Computed values

LaCuBi2 (P4/nmm), (001) surface by learned potential, on a structure that it relaxed and DFT didn't → machine-learning force field (MLFF) adsorption energy ΔE_ads of H at a geometry relaxed only with the MLFF 0.10 eV, MLIP adsorption energy of CH₃ at the MLIP-relaxed geometry, without DFT relaxation 0.93 eV, E_ads(H) − E_ads(CH₃) (ML potential energies and geometry, not DFT-relaxed) -0.82 eV
LaCoSi (P4/nmm), (001) surface by learned potential, on a structure that it relaxed and DFT didn't → machine-learning force field (MLFF) adsorption energy ΔE_ads of H at a geometry relaxed only with the MLFF -0.13 eV, machine-learning force field (MLFF) adsorption energy ΔE_ads of N at a geometry relaxed only with the MLFF -1.10 eV, MLIP-predicted adsorption energy difference (H minus N) at the MLIP-optimized geometry without DFT reoptimization 0.97 eV